Relaxed structures from a DFT study of an O vacancy near the interface of SiO2 on Si(001)

They can include metastable forms and reference structures, such as a clean host or a free molecule. Learned potentials proposed many of the starting structures, and made any amorphous part.

A reaction's end (H9NO85Si166), relaxed in r2SCAN:
261
Lattice="12.1738 0 0 0 12.1738 0 -0.3008 0.1299 29.8115" pbc="T T T"
O 0.966 8.325 0.005
O 5.971 6.071 0.09
Si 9.366 11.247 0.105
O 3.804 1.386 0.201
Si 2.453 8.962 0.411
Si 2.255 0.918 0.535
O 10.421 10.085 0.478
Si 4.479 5.552 0.622
Si 11.733 7.671 0.644
Si 7.119 10.567 0.621
Si 5.285 1.918 0.688
Si 11.906 3.913 0.73
Si 7.458 6.619 0.662
Si 9.559 3.283 0.892
O 9.883 0.304 1.006
Si 2.315 10.986 1.693
Si 3.518 7.342 1.814
Si 6.11 0.077 1.917
Si 1.113 2.434 1.942
Si 7.203 8.59 1.926
Si 10.906 9.43 1.926
Si 8.412 4.968 2.029
Si 12.105 5.865 1.993
Si 4.819 3.737 2.057
Si 9.661 1.392 2.215
Si 4.172 11.561 3.148
Si 5.324 8.01 3.235
Si 0.507 10.42 3.172
Si 2.918 3.141 3.307
Si 1.769 6.644 3.261
Si 9.036 9.093 3.331
Si 7.801 0.688 3.428
Si 11.58 1.783 3.446
Si 6.639 4.286 3.402
Si 10.245 5.556 3.387
Si 1.122 8.552 4.547
Si 3.541 1.223 4.559
Si 5.991 6.18 4.638
Si 4.748 9.803 4.629
Si 10.873 3.679 4.692
Si 2.366 4.917 4.72
Si 8.435 10.963 4.67
Si 12.116 12.114 4.728
Si 7.199 2.482 4.781
Si 9.649 7.345 4.762
Si 1.775 0.613 6.018
Si 5.326 1.837 6.018
Si 0.52 4.308 6.044
Si 4.202 5.531 6.036
Si 11.518 7.975 6.024
Si 2.926 9.159 5.978
Si 6.588 10.369 6.014
Si 9.059 3.072 6.074
Si 7.797 6.736 6.06
Si 10.249 11.562 6.053
Si 9.654 1.235 7.405
Si 1.139 2.458 7.37
Si 4.773 3.679 7.379
Si 8.423 4.899 7.411
Si 12.097 6.135 7.39
Si 3.563 7.352 7.38
Si 7.2 8.56 7.412
Si 10.873 9.762 7.424
Si 2.352 10.973 7.385
Si 5.973 12.198 7.38
Si 7.801 0.649 8.741
Si 11.486 1.861 8.744
Si 2.954 3.085 8.74
Si 10.266 5.518 8.744
Si 6.595 4.269 8.759
Si 1.749 6.722 8.75
Si 5.383 7.938 8.77
Si 9.036 9.15 8.779
Si 0.525 10.403 8.765
Si 4.162 11.582 8.758
Si -0.077 0.067 10.127
Si 3.56 1.263 10.105
Si 7.204 2.462 10.136
Si 10.887 3.692 10.111
Si 2.361 4.894 10.121
Si 5.979 6.086 10.131
Si 9.63 7.298 10.129
Si 1.121 8.549 10.089
Si 4.778 9.767 10.116
Si 8.423 11.011 10.102
Si 11.477 7.913 11.446
Si 2.944 9.134 11.443
Si 1.745 0.692 11.494
Si 5.364 1.865 11.498
Si 9.048 3.101 11.466
Si 0.555 4.266 11.487
Si 4.164 5.486 11.524
Si 7.808 6.674 11.502
Si 6.597 10.41 11.463
Si 10.249 11.641 11.456
Si 10.821 9.76 12.733
Si 2.35 10.983 12.743
Si 9.678 1.312 12.838
Si -0.039 6.094 12.816
Si 3.54 7.338 12.848
Si 7.181 8.553 12.766
Si 1.171 2.494 12.946
Si 4.753 3.658 12.92
Si 8.418 4.853 12.915
Si 5.99 12.227 12.858
Si 0.499 10.348 14.013
Si 8.987 9.188 14.09
Si 7.843 0.743 14.181
Si 10.333 5.494 14.169
Si 1.751 6.678 14.245
Si 5.382 7.983 14.152
Si 4.125 11.565 14.158
Si 11.477 1.907 14.267
Si 6.556 4.248 14.306
Si 2.983 3.072 14.406
Si 9.694 7.38 15.396
Si 1.099 8.581 15.436
Si 8.406 11.041 15.434
Si -0.137 12.1 15.41
Si 5.949 6.195 15.514
Si 4.789 9.774 15.549
Si 3.542 1.105 15.671
Si 10.914 3.753 15.68
Si 7.136 2.393 15.752
Si 2.424 4.974 15.784
Si 7.93 6.607 16.671
Si 11.344 8.35 16.739
Si 2.842 9.324 16.792
Si 6.474 10.92 16.752
Si 10.316 11.283 16.77
Si 1.718 12.208 16.802
Si 8.861 3.565 16.894
Si 5.536 1.01 16.982
O 8.254 5.072 17.15
Si 4.33 5.6 17.126
Si 0.564 4.401 17.15
O 10.791 9.788 17.29
O 2.342 10.786 17.314
H 4.983 4.36 17.636
O 7.877 7.637 17.944
H 10.086 12.136 17.964
O 1.013 3.154 18.145
O 11.713 7.499 18.075
O 3.037 8.384 18.131
O 1.065 0.578 18.205
O 6.997 10.214 18.156
O 9.193 3.089 18.433
Si 11.84 6.007 18.671
Si 4.183 7.368 18.699
Si 7.068 8.733 18.809
H 2.904 3.813 18.897
O 5.547 8.221 18.901
Si 1.48 1.886 19.028
O 10.333 5.469 18.954
Si 4.612 1.193 19.184
O 3.105 1.854 19.175
N 3.093 4.685 19.351
Si 9.65 4.147 19.583
H 2.276 4.962 19.883
O 4.465 11.879 19.853
H 3.836 4.48 20.006
O 0.447 6.14 20.09
O 5.521 2.12 20.172
O 7.803 8.856 20.241
O 3.802 7.029 20.274
O 8.393 4.641 20.441
O 0.75 1.895 20.466
O 10.78 3.432 20.465
H 2.201 10.948 20.566
O 6.078 5.808 20.782
O 7.949 1.5 21.041
H 2.38 7.928 21.026
O 10.536 0.903 21.136
O 8.702 11.183 21.143
Si 3.511 11.339 21.079
Si 11.509 2.199 21.184
Si 6.493 2.047 21.469
Si 7.247 4.949 21.506
Si 4.773 6.489 21.468
Si 0.497 6.881 21.537
O 1.59 8.06 21.569
Si 8.124 9.735 21.558
Si 9.058 0.488 21.65
O 4.211 10.079 21.812
O 11.258 7.544 21.953
O 6.642 3.549 22.052
O 3.346 0.371 22.157
O 4.032 5.32 22.314
O 5.213 7.731 22.378
O 6.761 9.9 22.404
O 9.223 9.043 22.494
O 5.848 1.093 22.618
O 0.82 5.678 22.578
O 11.77 2.662 22.711
Si 5.295 9.31 22.712
O 7.748 5.823 22.772
O 3.902 2.725 23.104
Si 4.317 1.166 23.172
O 9.944 4.553 23.183
Si 10.404 8.189 23.157
O 8.984 0.621 23.265
Si 3.894 4.267 23.547
Si 11.004 3.527 23.845
Si 8.94 5.636 23.85
Si 1.095 5.333 24.123
O 9.733 7.02 24.068
O 2.468 4.515 24.249
O 11.33 9.08 24.155
O 5.02 9.481 24.304
O 11.275 0.236 24.426
O 4.221 0.49 24.646
Si 9.84 0.963 24.586
O 5.058 4.536 24.646
O -0.085 4.371 24.695
O 10.131 2.541 24.777
O 1.688 11.999 24.92
O 1.183 6.693 24.974
O 4.773 7.066 25.189
O 8.387 5.105 25.263
Si 5.442 8.5 25.528
Si 0.209 12.144 25.563
O 7.068 8.444 25.65
Si 3.074 12.276 25.725
Si 11.195 9.339 25.762
O 9.068 0.461 25.89
Si 4.939 5.607 25.859
O 9.6 9.396 26.017
O -0.24 10.718 26.226
Si 1.137 7.366 26.442
O 0.299 1.286 26.549
O 2.277 8.513 26.507
O 11.875 8.111 26.59
Si 8.107 9.25 26.606
O 2.893 1.377 26.717
Si 7.749 5.064 26.74
O 6.275 5.724 26.748
O 3.317 10.993 26.674
O 3.677 5.181 26.752
O 7.486 10.738 26.785
O 4.829 8.97 26.956
O 7.465 3.538 27.177
Si 8.287 12.09 27.173
Si 3.321 9.489 27.263
Si 1.539 1.901 27.447
O 1.386 6.18 27.538
O 1.729 3.522 27.612
O 7.268 1.019 27.753
Si 2.467 4.977 27.793
O 8.727 5.874 27.752
O 8.236 8.491 28.025
Si 7.281 2.502 28.396
O 9.332 11.722 28.351
Si 8.75 7.148 28.789
O 2.986 9.435 28.846
O 1.258 1.184 28.875
H -0.167 4.29 29.134
O 5.884 2.6 29.227
H 6.037 10.478 29.186
O 8.553 2.786 29.347
O 3.147 5.156 29.257
O 10.278 7.395 29.331

A reaction's end (H9NO85Si166), relaxed in r2SCAN:
261
Lattice="12.1738 0 0 0 12.1738 0 -0.3008 0.1299 29.8115" pbc="T T T"
O 0.97 8.328 -0.001
O 5.976 6.067 0.093
Si 9.362 11.249 0.1
O 3.807 1.386 0.201
Si 2.459 8.961 0.409
Si 2.257 0.921 0.533
O 10.418 10.086 0.468
Si 4.487 5.55 0.632
Si 11.735 7.674 0.635
Si 7.117 10.565 0.618
Si 5.287 1.917 0.69
Si 11.907 3.909 0.728
Si 7.463 6.614 0.666
Si 9.56 3.281 0.89
O 9.88 0.304 1.003
Si 2.316 10.985 1.687
Si 3.52 7.34 1.815
Si 6.111 0.075 1.917
Si 1.113 2.432 1.942
Si 7.203 8.588 1.923
Si 10.905 9.431 1.916
Si 8.413 4.963 2.03
Si 12.105 5.866 1.984
Si 4.821 3.732 2.063
Si 9.66 1.39 2.212
Si 4.172 11.557 3.145
Si 5.325 8.007 3.235
Si 0.507 10.417 3.164
Si 2.917 3.137 3.308
Si 1.767 6.64 3.256
Si 9.037 9.091 3.325
Si 7.801 0.684 3.428
Si 11.579 1.779 3.443
Si 6.641 4.28 3.405
Si 10.247 5.553 3.383
Si 1.119 8.548 4.54
Si 3.54 1.217 4.558
Si 5.99 6.176 4.637
Si 4.747 9.799 4.627
Si 10.872 3.675 4.688
Si 2.363 4.913 4.717
Si 8.435 10.957 4.667
Si 12.116 12.108 4.723
Si 7.199 2.476 4.783
Si 9.647 7.341 4.757
Si 1.773 0.606 6.015
Si 5.325 1.83 6.016
Si 0.517 4.302 6.041
Si 4.198 5.525 6.034
Si 11.517 7.969 6.018
Si 2.923 9.153 5.972
Si 6.588 10.363 6.011
Si 10.251 11.554 6.048
Si 9.059 3.068 6.073
Si 7.796 6.731 6.057
Si 9.655 1.226 7.398
Si 1.134 2.45 7.366
Si 4.769 3.672 7.376
Si 8.421 4.895 7.409
Si 12.094 6.129 7.386
Si 3.558 7.347 7.374
Si 7.197 8.552 7.41
Si 10.871 9.753 7.42
Si 2.349 10.964 7.381
Si 5.972 12.189 7.377
Si 7.804 0.637 8.733
Si 11.483 1.852 8.741
Si 2.948 3.075 8.736
Si 10.264 5.513 8.742
Si 1.744 6.716 8.745
Si 6.59 4.263 8.754
Si 5.376 7.931 8.764
Si 9.034 9.138 8.775
Si 0.523 10.391 8.76
Si 4.159 11.572 8.753
Si -0.082 0.054 10.121
Si 3.554 1.251 10.098
Si 7.207 2.452 10.121
Si 10.879 3.683 10.105
Si 2.358 4.888 10.114
Si 5.97 6.081 10.125
Si 9.629 7.29 10.133
Si 1.119 8.54 10.089
Si 4.772 9.758 10.115
Si 8.416 10.996 10.095
Si 2.941 9.12 11.447
Si 10.244 11.62 11.447
Si 1.739 0.669 11.489
Si 5.367 1.854 11.477
Si 9.038 3.1 11.463
Si 0.55 4.257 11.473
Si 4.155 5.48 11.521
Si 7.798 6.668 11.494
Si 11.478 7.909 11.451
Si 6.593 10.393 11.459
Si 10.821 9.753 12.748
Si 9.658 1.291 12.813
Si -0.037 6.08 12.812
Si 7.165 8.537 12.767
Si 2.338 10.963 12.753
Si 5.979 12.216 12.837
Si 1.173 2.483 12.923
Si 4.78 3.649 12.895
Si 8.38 4.847 12.915
Si 3.556 7.333 12.858
Si 0.494 10.334 14.047
Si 10.3 5.518 14.135
Si 8.974 9.18 14.085
Si 4.127 11.536 14.149
Si 7.819 0.742 14.162
Si 11.469 1.876 14.223
Si 1.757 6.656 14.243
Si 5.41 7.905 14.182
Si 6.516 4.297 14.34
Si 3.016 3.021 14.358
Si 9.622 7.362 15.411
Si 8.372 11.042 15.412
Si -0.135 12.113 15.436
Si 1.074 8.537 15.464
Si 4.793 9.734 15.52
Si 10.789 3.718 15.591
Si 5.751 6.131 15.645
Si 3.543 1.072 15.66
Si 7.085 2.387 15.724
Si 2.539 4.933 15.725
Si 7.811 6.571 16.643
Si 11.27 8.38 16.732
Si 6.45 10.898 16.747
Si 10.27 11.329 16.743
Si 0.625 4.079 16.784
Si 2.853 9.288 16.771
Si 1.735 12.192 16.83
Si 8.786 3.54 16.884
Si 5.525 0.994 16.977
O 8.232 5.057 17.151
O 10.742 9.832 17.253
O 2.34 10.748 17.276
H 5.009 4.242 17.702
Si 3.945 5.287 17.654
H 0.458 5.453 17.808
O 7.856 7.607 17.927
H 10.035 12.176 17.942
O 0.823 2.994 17.962
O 3.062 8.387 18.133
O 6.978 10.186 18.148
O 11.586 7.636 18.167
O 1.195 0.525 18.292
O 9.165 3.068 18.418
Si 4.182 7.366 18.74
Si 11.738 6.209 18.828
Si 7.073 8.707 18.805
O 10.374 5.401 18.88
Si 1.516 1.933 18.995
N 2.886 4.687 18.952
O 5.556 8.19 18.951
Si 4.604 1.227 19.174
O 3.133 1.97 19.174
H 2.387 5.367 19.506
H 3.32 4.029 19.584
Si 9.619 4.125 19.559
O 4.405 11.912 19.832
O 5.553 2.107 20.166
O 0.405 6.253 20.176
O 7.847 8.843 20.22
O 3.751 7.046 20.321
O 0.76 2.016 20.421
O 8.383 4.71 20.388
O 10.723 3.444 20.485
H 2.166 10.971 20.6
O 6.045 5.801 20.787
O 7.98 1.498 21.037
O 10.575 0.909 21.122
O 8.735 11.179 21.106
Si 3.49 11.355 21.078
Si 11.518 2.231 21.17
H 2.404 7.969 21.153
Si 6.52 2.044 21.463
Si 7.243 4.967 21.483
Si 4.744 6.478 21.482
Si 8.129 9.744 21.533
Si 9.094 0.48 21.628
Si 0.502 6.946 21.655
O 1.61 8.104 21.692
O 4.196 10.081 21.786
O 6.687 3.55 22.033
O 11.251 7.6 22.015
O 3.36 0.378 22.171
O 4.004 5.321 22.341
O 6.744 9.922 22.337
O 5.211 7.731 22.373
O 9.195 9.071 22.524
O 5.868 1.105 22.621
O 0.801 5.699 22.634
O 11.775 2.69 22.699
O 7.757 5.84 22.746
Si 5.29 9.316 22.681
O 3.916 2.727 23.119
O 9.011 0.583 23.244
Si 4.338 1.17 23.181
O 9.953 4.585 23.19
Si 10.37 8.229 23.21
Si 3.883 4.266 23.569
Si 10.995 3.534 23.841
Si 8.926 5.652 23.849
O 9.702 7.044 24.097
Si 1.085 5.32 24.174
O 11.306 9.113 24.198
O 2.453 4.494 24.274
O 5.04 9.499 24.278
O 11.292 0.247 24.43
Si 9.844 0.951 24.573
O 4.238 0.494 24.656
O 10.106 2.537 24.744
O -0.099 4.354 24.723
O 5.046 4.544 24.666
O 1.698 12.009 24.931
O 1.171 6.678 25.024
O 8.356 5.108 25.249
O 4.783 7.085 25.17
Si 5.45 8.52 25.508
O 7.076 8.461 25.644
Si 0.22 12.164 25.574
Si 3.086 0.115 25.734
Si 11.193 9.369 25.807
O 9.067 0.451 25.875
Si 4.933 5.635 25.863
O 9.6 9.419 26.067
O -0.236 10.748 26.256
O 0.309 1.315 26.546
Si 1.136 7.381 26.479
O 2.28 8.524 26.512
O 11.879 8.137 26.623
Si 8.096 9.263 26.624
O 2.903 1.396 26.718
Si 7.737 5.081 26.736
O 3.321 11.008 26.688
O 3.661 5.236 26.754
O 6.266 5.749 26.756
O 7.471 10.75 26.793
O 4.835 8.986 26.935
O 7.453 3.559 27.181
Si 8.284 12.099 27.166
Si 3.33 9.499 27.264
Si 1.549 1.922 27.447
O 1.736 3.544 27.608
O 1.381 6.205 27.586
O 7.271 1.038 27.734
O 8.728 5.892 27.734
Si 2.468 4.998 27.808
O 8.208 8.498 28.04
O 9.327 11.733 28.346
Si 7.28 2.513 28.394
Si 8.746 7.153 28.789
O 3.002 9.43 28.848
O 1.264 1.2 28.871
H -0.168 4.28 29.13
O 5.886 2.601 29.23
H 6.031 10.479 29.185
O 8.557 2.79 29.34
O 3.159 5.148 29.267
O 10.278 7.404 29.32

A reaction's end (H9NO85Si166), relaxed in r2SCAN:
261
Lattice="12.1738 0 0 0 12.1738 0 -0.3008 0.1299 29.8115" pbc="T T T"
O 0.964 8.332 0.002
O 5.968 6.083 0.089
Si 9.364 11.251 0.128
O 3.811 1.4 0.204
Si 2.456 8.962 0.401
Si 2.263 0.927 0.538
O 10.421 10.09 0.493
Si 4.478 5.563 0.625
Si 11.729 7.681 0.642
Si 7.117 10.576 0.635
Si 5.29 1.934 0.69
Si 11.909 3.921 0.73
Si 7.458 6.629 0.658
Si 9.562 3.293 0.895
O 9.885 0.311 1.021
Si 2.323 10.992 1.686
Si 3.519 7.352 1.818
Si 6.113 0.095 1.923
Si 1.117 2.444 1.942
Si 7.205 8.597 1.931
Si 10.911 9.435 1.938
Si 8.414 4.981 2.029
Si 12.104 5.875 1.991
Si 4.821 3.751 2.061
Si 9.664 1.406 2.223
Si 4.174 11.575 3.149
Si 5.325 8.022 3.239
Si 0.514 10.432 3.173
Si 2.919 3.156 3.31
Si 1.767 6.657 3.262
Si 9.037 9.105 3.338
Si 7.803 0.705 3.436
Si 6.641 4.302 3.405
Si 10.244 5.57 3.389
Si 11.584 1.8 3.45
Si 1.125 8.566 4.55
Si 3.544 1.238 4.562
Si 5.992 6.195 4.644
Si 4.751 9.818 4.63
Si 10.875 3.695 4.697
Si 2.366 4.933 4.723
Si 8.438 10.979 4.674
Si 12.122 12.129 4.729
Si 7.202 2.501 4.788
Si 9.65 7.358 4.768
Si 1.777 0.631 6.021
Si 5.328 1.855 6.022
Si 0.52 4.327 6.05
Si 4.201 5.547 6.041
Si 11.52 7.992 6.027
Si 2.929 9.176 5.979
Si 6.59 10.388 6.017
Si 9.061 3.092 6.082
Si 7.797 6.753 6.067
Si 10.254 11.581 6.054
Si 5.978 0.043 7.384
Si 9.659 1.253 7.41
Si 1.141 2.477 7.373
Si 4.774 3.697 7.387
Si 8.427 4.921 7.422
Si 12.098 6.156 7.398
Si 3.563 7.371 7.382
Si 7.2 8.581 7.416
Si 10.876 9.781 7.425
Si 2.356 10.99 7.385
Si 7.806 0.666 8.748
Si 11.49 1.884 8.749
Si 2.954 3.104 8.747
Si 6.597 4.29 8.767
Si 10.267 5.546 8.758
Si 1.75 6.746 8.756
Si 5.381 7.961 8.773
Si 9.037 9.174 8.779
Si 0.529 10.424 8.763
Si 4.165 11.603 8.757
Si -0.072 0.086 10.127
Si 3.56 1.279 10.108
Si 7.211 2.482 10.141
Si 10.893 3.716 10.118
Si 2.361 4.917 10.125
Si 5.979 6.113 10.133
Si 9.63 7.334 10.14
Si 1.123 8.576 10.093
Si 4.778 9.793 10.119
Si 8.43 11.028 10.112
Si 2.942 9.173 11.45
Si 1.743 0.71 11.499
Si 5.368 1.881 11.495
Si 9.057 3.117 11.474
Si 0.559 4.295 11.497
Si 4.163 5.514 11.525
Si 7.803 6.706 11.507
Si 11.477 7.96 11.455
Si 6.599 10.426 11.467
Si 10.26 11.663 11.463
Si 9.698 1.329 12.847
Si -0.048 6.136 12.81
Si 3.536 7.372 12.844
Si 7.173 8.577 12.788
Si 10.839 9.803 12.766
Si 2.341 11.011 12.768
Si 5.998 0.07 12.854
Si 1.172 2.512 12.947
Si 4.751 3.678 12.907
Si 8.424 4.882 12.906
Si 8.99 9.219 14.099
Si 0.499 10.412 14.082
Si 7.858 0.748 14.172
Si 10.33 5.528 14.166
Si 1.733 6.751 14.231
Si 5.361 8.006 14.175
Si 4.133 11.599 14.156
Si 11.49 1.931 14.288
Si 6.566 4.243 14.282
Si 2.989 3.085 14.394
Si 9.691 7.41 15.399
Si 5.971 6.184 15.493
Si 1.091 8.626 15.493
Si 8.418 11.062 15.453
Si -0.085 12.177 15.504
Si 4.764 9.811 15.565
Si 3.589 1.135 15.675
Si 7.174 2.406 15.729
Si 10.922 3.794 15.67
Si 2.379 5.012 15.708
Si 7.935 6.607 16.664
Si 11.313 8.392 16.776
Si 6.474 10.923 16.755
Si 10.322 11.343 16.795
Si 1.784 0.178 16.913
Si 8.883 3.578 16.884
Si 2.821 9.411 16.853
Si 5.604 1.031 16.958
Si 4.282 5.617 17.01
Si 0.555 4.496 17.123
O 8.274 5.083 17.155
O 10.773 9.838 17.306
O 2.326 10.868 17.392
H 4.726 4.383 17.733
O 7.835 7.633 17.929
H 10.052 12.175 17.996
O 11.6 7.561 18.147
O 1.034 3.336 18.158
O 3.041 8.438 18.179
O 6.908 10.175 18.17
O 1.274 0.883 18.256
O 9.189 3.074 18.416
Si 4.142 7.329 18.646
Si 11.819 6.053 18.671
Si 7.02 8.698 18.82
O 10.367 5.413 19.012
O 5.517 8.121 18.977
O 3.309 1.993 19.093
Si 4.736 1.248 19.157
Si 1.665 2.224 19.186
Si 9.67 4.079 19.601
O 4.531 11.933 19.822
H 2.864 4.366 19.955
O 0.474 6.175 20.073
O 3.731 6.696 20.124
O 5.662 2.127 20.174
O 7.795 8.814 20.228
N 2.204 3.729 20.391
O 0.727 1.739 20.471
O 10.774 3.302 20.457
O 8.42 4.582 20.47
H 2.24 11.002 20.467
H 1.438 4.3 20.738
O 6.103 5.748 20.778
H 2.393 7.947 20.974
Si 3.543 11.375 21.004
O 8.022 1.509 21.122
O 10.55 0.777 21.225
Si 11.519 2.075 21.188
H 2.674 3.323 21.195
O 8.616 11.149 21.164
Si 4.735 6.364 21.383
Si 6.556 2.045 21.513
Si 7.277 4.923 21.527
Si 0.533 6.89 21.533
O 1.658 8.043 21.588
Si 8.1 9.674 21.56
Si 9.056 0.417 21.711
O 4.219 10.097 21.732
O 11.309 7.562 21.965
O 3.368 0.375 22.121
O 6.681 3.539 22.127
O 5.046 7.691 22.225
O 4.045 5.227 22.304
O 6.736 9.756 22.41
O 9.237 9.014 22.474
O 5.868 1.087 22.636
O 0.845 5.66 22.555
Si 5.229 9.243 22.639
O 11.781 2.626 22.698
O 7.775 5.838 22.768
O 3.879 2.691 23.116
Si 4.331 1.134 23.167
O 9.96 4.547 23.164
Si 10.426 8.19 23.158
O 8.957 0.508 23.328
Si 3.908 4.231 23.577
Si 11.004 3.497 23.815
Si 8.967 5.632 23.845
Si 1.095 5.315 24.113
O 9.773 7.01 24.066
O 11.331 9.098 24.157
O 4.945 9.403 24.232
O 2.477 4.512 24.257
O 11.276 0.227 24.444
O 4.221 0.451 24.635
Si 9.834 0.936 24.608
O 10.107 2.524 24.737
O -0.08 4.34 24.666
O 5.069 4.483 24.675
O 1.685 11.985 24.923
O 1.155 6.68 24.956
O 4.801 7.02 25.152
O 8.414 5.103 25.26
Si 5.425 8.477 25.477
O 7.052 8.474 25.602
Si 0.211 12.136 25.576
Si 3.074 12.259 25.722
Si 11.188 9.342 25.766
O 9.089 0.48 25.942
Si 4.961 5.583 25.867
O 9.591 9.402 26.008
O -0.241 10.713 26.245
Si 1.122 7.356 26.426
O 2.261 8.504 26.483
O 0.309 1.284 26.553
O 11.861 8.101 26.584
Si 8.091 9.254 26.583
O 2.902 1.369 26.706
Si 7.774 5.052 26.737
O 6.3 5.715 26.747
O 3.314 10.981 26.676
O 3.695 5.186 26.764
O 7.481 10.744 26.785
O 4.812 8.944 26.906
O 7.484 3.526 27.169
Si 3.313 9.468 27.243
Si 8.283 12.088 27.197
Si 1.553 1.898 27.444
O 1.385 6.171 27.519
O 1.746 3.519 27.607
O 7.26 1.014 27.777
Si 2.474 4.978 27.793
O 8.745 5.86 27.758
O 8.213 8.469 27.988
Si 7.285 2.506 28.402
O 9.324 11.711 28.372
Si 8.747 7.149 28.779
O 2.99 9.404 28.828
O 1.273 1.185 28.874
H -0.164 4.3 29.134
O 5.886 2.622 29.228
H 6.041 10.491 29.195
O 3.14 5.169 29.262
O 10.27 7.418 29.328
O 8.556 2.792 29.352
